crystal	symmetry	method	lowest optical phonon at the zone centre (negative if imaginary) [cm⁻¹]
HfZr4Cu	P4/mmm	PET-OMAD-S (machine-learned potential)	62.19